Simulation summary

r2SCAN-D4//ωB97X-D3(BJ) gives dissociative ionization of gaseous MoCl5(NH2) into MoCl4(NH2) + Cl⁺ + 2 e⁻ by electron impact (remark: not checked against measurements) a thermochemical reaction threshold ΔE(0 K) of 14.46 eV.